Computed values

r²SCAN+rVV10 on rescaled rev-vdW-DF2 geometries run on P in place of one Ni atom 4.0 Å below the Ni/Si-terminated NiSi(111) surface, axes b < a < c (remark: the same calculation in rev-vdW-DF2 missed its lab check on pure metals) finished: E_sub (P from PH₃(g) − 3/2 H₂(g), Ni to FM bulk Ni) = 2.59 eV
r²SCAN+rVV10//rev-vdW-DF2 run on adlayer of CH₃O on the Si-terminated (111) surface of NiSi₂, lateral cell area: 1.15 nm² (remark: not checked against measurements) finished: Ē_f per adsorbate (θ = 0.9 nm⁻², zero of energy: CH₄(g), H₂O(g), H₂(g)) = -0.17 eV, Ē_f per adsorbate (θ = 2.6 nm⁻², zero of energy: CH₄(g), H₂O(g), H₂(g)) = -0.14 eV, Ē_f per adsorbate (θ = 4.3 nm⁻², zero of energy: CH₄(g), H₂O(g), H₂(g)) = -0.07 eV, Ē_f per adsorbate (θ = 6.1 nm⁻², zero of energy: CH₄(g), H₂O(g), H₂(g)) = -0.02 eV, Ē_f per adsorbate (θ = 6.9 nm⁻², zero of energy: CH₄(g), H₂O(g), H₂(g)) = 0.02 eV, Ē_f per adsorbate (θ = 7.8 nm⁻², zero of energy: CH₄(g), H₂O(g), H₂(g)) = 0.04 eV